Computed values

Ge-doped, O-deficient polar orthorhombic Pca2_1 Hf0.5Zr0.5O2 with Ge on 3.12% of cation sites and uncompensated vacancies on 1.56% of O sites, 0 GPa, Zr16Hf15GeO63 quasirandom supercell, single configuration, single domain, 1-axis on the long axis, 3-axis on the polarization vector as defined from cubic fluorite
functional: HSE06
remark: not checked against measurements
C11: 347 GPa
C22: 384 GPa
C33: 376 GPa
C23: 120 GPa
C13: 94 GPa
C12: 128 GPa

beta-trisilicon tetranitride, As-on-N substitution (AsN), charge +1, spin 1/2, on the N site with 3 Si at a mean 1.73 Å, about C3h symmetry, nucleus: Si with 3 N at 1.70 to 1.71 Å and 1 As at 2.18 Å, 2.18 Å from the atom with the most spin, mean of 3 alike
functional: DD-PBE0 on HSE06 geometries
remark: this charge is never the stable one; the isotropic part lacks core polarization
²⁹Si Fermi contact term: 20.3 MHz
anisotropic ²⁹Si hyperfine constant b (A∥ = a + 2b): 1.10 MHz

tantalum(III) nitride (TaN) [Fm-3m], under [100] uniaxial tensile stress
functional: r2SCAN
remark: in r2SCAN the structure is unstable, or nearly so, even before it's strained
elastic strain energy per atom under a tensile strain of 1%: 2.3 meV/atom
elastic strain energy per atom under a tensile strain of 2.5%: 13.1 meV/atom
elastic strain energy per atom under a tensile strain of 5%: 45.0 meV/atom
elastic strain energy per atom under a tensile strain of 7.5%: 85.2 meV/atom
elastic strain energy per atom under a tensile strain of 10%: 128.5 meV/atom
elastic strain energy per atom under a tensile strain of 11.6%: 157.1 meV/atom

tetragonal (P42/nmc) HfO2 with Ce on 6.25% of the cation sites, clamped to the polar phase's (001) plane at -1% biaxial strain, in its own lowest orientation, one quasi-random Hf30Ce2O64 cell
functional: LDA
remark: not checked against measurements
ε∞ (mean): 5.40

a shorted capacitor of polar (Pca21) Hf0.5Zr0.5O2 (001) between W(110) electrodes, 8 cation planes thick, ordered alloy, bcc W strained to fit the film, abrupt single-domain model, polarization counted from cubic fluorite, with 1/2 F added for each outermost cation at its top interface, polarized toward the top interface
functional: r2SCAN+rVV10
remark: not checked against measurements
out-of-plane polarisation at the film centre normalised to the bulk value: 110 %

amorphous In-Zn oxide (In:Zn = 5:1), O atom (bonded to 3 In and 1 Zn; 2.95 Å from the defect) at an O vacancy holding two H (charge +2; as one H on metal and a hydroxyl; the missing O was bonded to 3 In; nearest metals In at 2.1 Å, In at 2.1 Å, In at 2.3 Å, In at 3.4 Å and In at 3.6 Å)
functional: r2SCAN
remark: such values missed their lab check; a learned potential made the glass; includes a lasting rearrangement of the glass
¹⁷O C_Q: -3.01 MHz
asymmetry ηQ of the quadrupole coupling tensor: 0.68

reaction of H3O⁺(aq) with the SiO2 model cluster SiF3-OSi(OSiH3)3 that hydrolyzes the Si–O bond, explicit solvation by 3 further H2O, 1 mol dm⁻³ etchant, by an associative mechanism
functional: ωB97M-V/C-PCM//B3LYP-D4
remark: this method missed its lab check; probably too high, as the hydronium must stay beside the bond
activation free energy at 25 °C (largest rise from the reactants or any earlier minimum): 88.8 kJ mol⁻¹
log10 of the Eyring rate constant per bond (s⁻¹) at 25 °C and 1 M etchant: -2.8

metallic rhodium (Rh) [Fm-3m], Ti on Rh's site at the 1/2⟨110⟩ edge dislocation, b = 1/2⟨110⟩, line direction ⟨112⟩, slip plane (111), defect spacing of 9.3 Å along the line
functional: r2SCAN on PBEsol geometries
remark: this method missed its lab check in other metals
binding energy to the dislocation (positive = attractive): 0.31 eV

electron-induced dipolar dissociation of gaseous C2F6 into F⁻ and C2F5⁺, parent molecule: hexafluoroethane
functional: B2GP-PLYP-D3(BJ)//ωB97X-D3(BJ)
remark: not checked against measurements
thermochemical threshold at 0 K: 11.17 eV

monoclinic hafnium dioxide, pair made of the Hf vacancy and the O vacancy (VHf–VO), charge -2, on the O site with 3 Hf at 2.04 to 2.14 Å, atom: Hf with 6 O at 1.92 to 2.25 Å, 2.3 Å from the defect
functional: r2SCAN
ground-state q_Bader(Hf): 2.59 e
shift in the QTAIM atomic charge of Hf from its value in the defect-free crystal: -0.06 e

gas-phase reaction BCl3 + HF → BFCl2 + HCl
functional: r2SCAN-D4//PBE0-D3(BJ)
remark: not checked against measurements; the barrier from the reactants' complex may be much higher
one-step activation enthalpy at 298 K relative to the separated reactants: 45.8 kJ mol⁻¹

reaction of adsorbed Zn(C2H5)2F with adsorbed RuF4 to form adsorbed Ru(C2H5)F4 and Zn(C2H5)F on Ru(0001)
functional: r2SCAN+rVV10//rev-vdW-DF2
remark: the same calculation in rev-vdW-DF2 missed its lab check; only an estimate, as no saddle converged
activation energy Ea (reference: reactants adsorbed separately): 0.82 eV

monoclinic zirconium oxide [P21/c], pair made of a C-on-O substitution and the O vacancy (CO–VO), charge +1, spin 1/2, on the O site with 4 Zr at a mean 2.21 Å and the O site with 3 Zr at a mean 2.09 Å, about C1 symmetry, nucleus: O with 3 Zr at 2.06 to 2.14 Å, 4.44 Å from the atom with the most spin
functional: r2SCAN on HSE06 geometries
remark: this charge is never the stable one
¹⁷O quadrupole coupling constant: -0.85 MHz
site spin magnetisation (Voronoi-cell integration): 0.018 electrons

zirconium monosilicide (ZrSi) [Cmcm]
functional: RPBE + defect scattering theory
remark: not checked against measurements; may not be converged with the cell's size
ρ0 per at.% excess Zr (dilute limit, Si vacancies): 71.4 uOhm cm

amorphous Ga-Zn oxide (Ga:Zn = 1:1), O atom (bonded to 2 Ga and 1 Zn at 1.81 to 2.16 Å), defect-free, quenched sample 1
functional: LAK on r2SCAN geometries
remark: such values missed their lab check; a learned potential made the glass
¹⁷O C_Q: 4.31 MHz

the gas-phase reaction Al(CH3)3 + B(OH)(OSiH3)2 → Al(OB(OSiH3)2)(CH3)2 + CH4, second reactant: a molecular model of boron's hydroxyl; surface modeled: silica
functional: ωB97X-D3(BJ)
ΔS‡(298 K, 1 bar) relative to separated reactants on the singlet surface: -174.6 J/(mol K)
ΔZPE‡ (singlet, relative to separated reactants): -4.3 kJ mol⁻¹

the aqueous cleavage of the Si-O bond of Si(OSiH3)(OH)2-OSiH3 (a cluster model of SiO2) by NH2OH (by its O), 3 further explicit waters, etchant at 1 mol/L, associative path
functional: ωB97M-V/SMD//B3LYP-D4
remark: this method missed its lab check
electronic complexation energy (reactant complex minus separated reactants): -43.8 kJ mol⁻¹
electronic energy ΔE of the first TS (formation of the silicon-oxygen bond) with the isolated reactants as zero: -24.4 kJ mol⁻¹
ΔE_elec of the intermediate (adduct) vs. separated reactants: -41.8 kJ mol⁻¹
relative electronic energy of TS2 (Si-O scission, separated reactants as zero): 23.7 kJ mol⁻¹
ΔE_elec of the product complex vs. separated reactants: -18.5 kJ mol⁻¹

gas-phase ZnH⁺ production via e⁻ + ZnH(NH2) → ZnH⁺ + NH2 + 2e⁻
functional: r2SCAN-D4//ωB97X-D3(BJ)
remark: not checked against measurements
thermochemical threshold at 0 K: 11.55 eV

free-standing Hf0.5Zr0.5O2 slab (parent phase: polar orthorhombic Pca21, orientation: (101), cation layers: 8), polar axis along c, alternating Hf/Zr layers, 1 F⁻ added to the positive face and 1 F substituted for O on the negative face per 1×2 cell (74 Å²)
functional: r2SCAN+rVV10
remark: not checked against measurements; includes the effect of the field from its faces' net charge
area-normalized excess energy ΔE/2A (average of both faces, relative to the crystal and free HF and H2O at 0 K): 1.687 J/m2
relative energy ΔE with the bulk m-phase (P21/c) and isolated HF and H2O at 0 K as reference states: 523.2 meV per cation
energy of reaction of HF with the clean slab to give surface charges and H2O, per charge pair (negative if downhill): -4.775 eV

BPSG dielectric containing three boron and two phosphorus atoms per 14 silicon atoms (represented by Si28B6P4O75), reaction P=O + NH3 → P(NH2)-OH of one molecule with one P=O bond, selected typical bond: 1.45 Å, bonds from target P to O: 1.45, 1.56, 1.57 and 1.58 Å, coordination of the double-bond O: 1 P
functional: rev-vdW-DF2 on r2SCAN+rVV10 geometries
remark: barely checked against measurements; the glass is a bond-switching model; probably about 0.2 eV too low, to judge by coupled cluster on molecules
transition state energy ETS (referenced to the free gas and pristine glass): 1.31 eV
ETS − E(lowest state of the molecule beside the bond): 1.65 eV

alpha-Ga2O3 [R-3c], Y on Ga's site
functional: DD-RSH-CAM
remark: the carriers may be the host's own; a charge may not be stable; the host's gap may be too wide
(+/2+) charge transition level above the VBM: 1.07 eV
(+/2+) charge transition level below the CBM: 4.83 eV

perovskite-type SrSnO3, single-domain (110) film, +2% biaxial epitaxial strain, Pnma, apc ≤ bpc, at 0 K and constant strain
functional: PBEsol
remark: not checked against measurements
orientationally averaged static dielectric constant: 18.3
out-of-plane static κ: 16.5
static dielectric constant along a: 16.9
static permittivity εb: 16.9
static dielectric constant along c: 20.9

a-In–Ga–Zn–O with cation ratio In:Ga:Zn = 2:1:1, In atom (with a share of the trapped electrons; neighbours O at 2.10, 2.17, 2.24 and 2.35 Å; nearest metal In at 2.91 Å; 3.29 Å from the defect) at interstitial H (charge -1; as a hydroxyl; nearest metals Zn at 2.4 Å, Ga at 2.9 Å, In at 2.9 Å, In at 2.9 Å and In at 3.0 Å)
functional: r2SCAN ΔSCF
remark: not checked against measurements; a learned potential made the glass; it may ionize in a larger cell; metals trap two of the electrons, and in HSE06 such forms are almost never as stable as charge +1; without the cell's charged background, about 0.2 eV higher per unit of positive charge
In 3d core-level shift (CLS) from the mean In binding energy in the pristine film: -0.60 eV

rutile TiO2 [P42/mnm], interstitial H next to interstitial H, charge +1, spin 1/2, about C1 symmetry, nucleus: H with 1 O at 0.98 Å and 1 Ti at 2.38 Å, part of the defect, 3.06 Å from the atom with the most spin
functional: HSE06
remark: this charge is never the stable one
A_iso(¹H): 0.05 MHz
axial component b of the ¹H hyperfine tensor (with A∥ = a + 2b): 2.05 MHz
site spin magnetisation (Voronoi-cell integration): 0.001 electrons